Computed values

MnCo4Al2Cd (Pmmm) by PBEsol → density of states N(E) averaged over approximately E_F ± 0.2 eV 0.638 states/eV per atom, spin polarization P close to the Fermi level 24.84 %, shear modulus (VRH average) 90.59 GPa, aggregate Young's modulus Y (VRH) 233.7 GPa, maximum spin magnetic moment on a single atom 2.609 μ_B, Voigt-Reuss-Hill Poisson ratio ν_VRH 0.290
La2Ir4GaPb3 (P-4m2) by vdW-DF-C09 → density of states N(E) averaged over approximately E_F ± 0.2 eV 0.621 states/eV per atom